Calculations on the reaction Ru(tmm)(CO)3 → Ru(tmm)(CO)2* + CO (Ru(tmm)(CO)3 = tricarbonyl(trimethylenemethane)ruthenium) at a full inhibitor layer of butylamine (bound by BuNH2 → C4H11N*; 1.7 per nm²), less one molecule per cell, on a-Si$_{3}$N$_{4}$ with an areal density of 4.3 per nm² for NH$_{2}$ and 4.3 per nm² for NH (surface cell area 1.16 nm²) with r²SCAN+rVV10 (remark: an unconfirmed saddle; one patch of a glass that a learned potential made; other bonds change too; the slab has a lower form) yield a reacting Ru-N distance at the transition state of 2.79 Å and a reacting Ru-C distance at the transition state of 2.60 Å. Calculations on the reaction [C6H17N2Si]* + Ru(tmm)(CO)3 → [C6H17N2Si]Ru(tmm)(CO)2* + CO (Ru(tmm)(CO)3 = tricarbonyl(trimethylenemethane)ruthenium) at a full inhibitor layer of bis(dimethylamino)dimethylsilane (bound by SiMe2(NMe2)2 → SiC6H17N2* + ½ H2; 1.9 per nm²) on bare Ru(0001) (1.57 nm² cell) with r²SCAN+rVV10 (remark: an unconfirmed saddle) yield a reacting Ru-N distance at the transition state of 2.90 Å and a reacting Ru-C distance at the transition state of 2.66 Å.